{"formula": "splitting of Cr(C6H6)(CO)3⁺ in vacuum into neutral Cr(C6H6)(CO)2 and the CO cation", "xc": "ωB97M-V//ωB97X-D3(BJ)", "remark": "not checked against measurements; the double hybrid and the other functionals disagree; far from the other functionals; a ground state's spin is unsure", "energy of dissociation at 0 K [eV]": 9.27}
{"formula": "Hf on Si's site near the interface of orthorhombic Hf0.5Zr0.5O2(100) on amorphous SiO2", "case": "2.1 Å into the amorphous SiO2 from interface 2, at a site bonded to 4 O", "xc": "r²SCAN", "remark": "one site in one model; a metastable level in HSE06; includes a wider rearrangement of the stack; involves a charge at which the stack's own anions bond to each other; not converged with the cell's size; its depth differs with its charge; the same calculation in HSE06 missed its lab check", "Fermi energy, from the orthorhombic Hf0.5Zr0.5O2 VBM, at which charge states +3 and +2 are equally stable [eV]": 0.43, "Fermi energy, from the orthorhombic Hf0.5Zr0.5O2 VBM, at which charge states +2 and +1 are equally stable [eV]": 0.98}
{"formula": "cubic aluminum (Al)", "sg": "Fm-3m", "case": "pair of substitutional ruthenium (replacing aluminum) and interstitial nitrogen atoms, 3.45 Å pair in a 108-site cell, 2 host atoms common to both first shells, N–Al coordination number 4", "xc": "PBEsol on rescaled r2SCAN geometries", "remark": "not checked against measurements; may not be converged with the k-mesh", "binding energy E_b (positive values indicate an attractive interaction) [eV]": -0.026}
{"formula": "F-terminated monoclinic HfO2(001) (7.6 bridging F/nm²)", "case": "surface O atom (bonded to H and 2 Hf; 0.1 Å below the adsorbate-free surface's top heavy atom) beside reacted hexafluoroacetylacetone (enol) (split into C5HF6O2 (on Hf) and H (on O)), 0.95 nm⁻² coverage", "xc": "HSE06 ΔSCF on r2SCAN+rVV10 geometries", "remark": "its lab check passed, but had no case like this; one of several forms of this termination; the surface is metastable, as it has a lower form; other products may be lower", "O 1s binding energy (referenced to the vacuum level of the adsorbate-free surface, calibrated to one measured line) [eV]": 538.42, "O 1s relative binding energy (substrate line set to zero) [eV]": 1.94}
{"formula": "adsorbate-free W(110)", "case": "surface W atom (bonded to H and 10 W, and to C of the adsorbate; level with the adsorbate-free surface's top heavy atom) beside the adsorbed product of the step Me* → CH2* + H* (earlier: Me is adsorbed alone), 0.88 nm⁻² coverage", "xc": "RPBE ΔSCF on r2SCAN+rVV10 geometries", "remark": "its lab check passed, but had no case like this; the product may have lower forms", "E_B(W 4f7/2) (E_F = 0, calibrated to one experimental line) [eV]": 31.35, "W 4f7/2 relative binding energy (substrate line set to zero) [eV]": -0.04}
{"formula": "amorphous In-Zn oxide (In:Zn = 1:1)", "case": "O atom (bonded to 1 In and 3 Zn; 3.43 Å from the defect) at interstitial H (charge +1; as a hydroxyl; nearest metals Zn at 2.5 Å, Zn at 2.5 Å, In at 2.6 Å, Zn at 2.9 Å and Zn at 2.9 Å)", "xc": "LAK on r2SCAN geometries", "remark": "such values missed their lab check; a learned potential made the glass", "C_Q (e²qQ/h) of ¹⁷O [MHz]": 3.07}
{"formula": "In2O3 in the amorphous state", "case": "O atom (bonded to 3 In; 2.66 Å from the defect) at an O vacancy holding two H (charge 0; as two H on metals; the missing O was bonded to 4 In; nearest metals In at 2.0 Å, In at 2.2 Å, In at 2.3 Å, In at 2.4 Å and In at 3.3 Å)", "xc": "HSE06 on r2SCAN geometries", "remark": "such values missed their lab check; a learned potential made the glass", "C_Q (e²qQ/h) of ¹⁷O [MHz]": 5.38}
{"formula": "orthorhombic titanium disilicide (TiSi2)", "sg": "Cmcm", "case": "interstitial Fe diffusion, axes a < c < b", "xc": "r²SCAN", "remark": "a structure wasn't relaxed in its final electronic state", "net atomic charge of Fe from Bader analysis, lowest-energy state [e]": -1.86, "local magnetic moment on Fe in the most stable configuration [μ_B]": 0, "defect relaxation volume in the ground state [Å3]": 14.4, "shortest Fe-Si distance in the lowest-energy state [angstrom]": 2.11}
{"formula": "gas-phase ligand exchange between SiH3N(CH3)2 and SiF4 to form SiH2FN(CH3)2 and SiHF3", "xc": "ωB97X-D3(BJ)", "r_Si–F (new bond in product 1) [angstrom]": 1.61, "Si–F Mayer bond order in the first product (new bond)": 1.07, "Si Hirshfeld charge (first product) [e]": 0.43, "d(Si–H) of the new bond in the second product [angstrom]": 1.46, "Mayer bond order of the new Si-H bond in the second product": 0.97, "Hirshfeld partial charge q(Si) in the second product [e]": 0.61}
{"formula": "C vacancy near the interface of SiO2 on the polar faces of 4H-SiC (model 3)", "case": "C-terminated (000-1) 4H-SiC/SiO2 interface 2, site 0.7 Å from it on the 4H-SiC side, bonded to 4 Si", "xc": "r²SCAN", "remark": "one site in one model; one charge is only metastable; the same calculation in HSE06 missed its lab check", "ε(-1/-2) − E_VBM, 4H-SiC [eV]": 2.63}
{"formula": "am-SiO2 with a surface concentration of 4.1 Si-CH3 moieties per nm²", "case": "C atom (in a molecule with no bond to the surface; bonded to H and 2 C; one of 5 alike) of intact adsorbed benzaldehyde, 0.69 nm⁻² coverage", "xc": "r2SCAN ΔSCF on r2SCAN+rVV10 geometries", "remark": "not checked against measurements; one small patch, and a learned potential made the glass; at best metastable, as a reacted form is lower", "core-level C 1s binding-energy shift (relative to C bonded to H and 2 C in gaseous benzaldehyde, a mean over 5 such atoms) [eV]": -1.06, "initial-state part of the C 1s shift (relative to C bonded to H and 2 C in gaseous benzaldehyde, a mean over 5 such atoms) [eV]": -0.19, "final-state (screening) part of the C 1s shift (relative to C bonded to H and 2 C in gaseous benzaldehyde, a mean over 5 such atoms) [eV]": -0.87}
{"formula": "wurtzite zinc oxide", "sg": "P63mc", "case": "Te_O center, net magnetization 0 μB (q = +6), 1 μB (q = +5)", "xc": "HSE06", "remark": "the same atoms are lower as another defect; it has rearranged away from the named sites; one charge is never the lowest (negative U); an unsure charge correction; from an extrapolated curve; such values missed their lab check", "Franck–Condon shift d_FC in charge state +5, from the geometry of charge state +6 [eV]": 2.31}
{"formula": "cubic gallium phosphide (GaP)", "sg": "F-43m", "case": "interstitial Li atom at the Ga-type core of a perfect 60-degree dislocation, Burgers vector 1/2⟨110⟩, line along ⟨110⟩, glide plane (111), core structure: glide set, with a 5/7 ring and a single period, one defect per 15.4 Å of line", "xc": "r²SCAN", "distance between Li and its closest neighboring atom at the core, charge -1 [angstrom]": 2.62, "Löwdin charge on Li at the dislocation core in charge state -1 [e]": 0.77, "distance of the lowest-energy site from the dislocation core centre, charge state -1 [angstrom]": 0.6, "excess Voronoi volume of its most stable site in the clean dislocation core, for charge state -1 [%]": 8.0}
{"formula": "amorphous sp²-bonded BN", "case": "reaction B-N + H2S → B-SH + H-N of one molecule with one B-N bond, at one 1.41 Å bond picked for a low transition state, with the attacked B bonded to 3 N, and the leaving N to 3 B at angles of 112° and 123° to the bond", "xc": "r2SCAN+rVV10", "remark": "the glass is a bond-switching model; other bonds change too; the attacked bond doesn't fully break", "zero-point energy correction to the reaction energy (relative to the free gas and the empty glass) [eV]": 0.20}
{"formula": "amorphous Ga-Zn oxide (Ga:Zn = 1:1)", "case": "O atom (bonded to 2 Ga and 1 Zn at 1.81 to 1.92 Å), defect-free, quenched sample 8", "xc": "r2SCAN with semicore states", "remark": "such values missed their lab check; a learned potential made the glass", "C_Q (e²qQ/h) of ¹⁷O [MHz]": 5.33}
{"formula": "Zn migration along the Σ9 (221)[1-10] symmetrical tilt grain boundary in fcc Rh", "xc": "RPBE", "remark": "the same calculation in r2SCAN missed its lab check", "ΔE for moving the solute from its most stable bulk Rh site to the segregation site (negative = downhill) [eV]": -0.11}